| Compound | Symmetry | Case | Theory | Computed band gap [eV] |
|---|---|---|---|---|
| PbMgSeTe | P2/m | - | LDA | 0.19 |
| In2Si2O7 | P21/c | on the lattice of Y2Si2O7 | HSE06 | 3.92 |